{"compound": "clean Ir(111)", "system": "C atom (in CO; bonded to O, and to 3 Ir of the surface) of the adsorbed product of the step CoCp(CO)2 → Co(C5H5)(CO)* + CO*, coverage 0.98 per nm²", "method": "PBEsol ΔSCF on r²SCAN+rVV10 geometries", "remark": "its lab check passed, but had no case like this; the product may have lower forms", "C 1s core-electron binding energy (CEBE) from EF on a scale anchored to one measured line [eV]": 285.63}
{"compound": "Mo(110), with half a layer of O in threefold hollows (2×1)", "system": "C atom (bonded to 2 N, and to Mo of the surface) of intact adsorbed 1,3-dimethylimidazol-2-ylidene, coverage 0.89 per nm²", "method": "PBEsol ΔSCF on r²SCAN+rVV10 geometries", "remark": "its lab check passed, but had no case like this", "C 1s core-electron binding energy (CEBE) from EF on a scale anchored to one measured line [eV]": 285.71}